Computed values

Within vdW-DF-cx, BaMg3O4 [#65] is found to have a calculated energy band gap of 2.0 eV.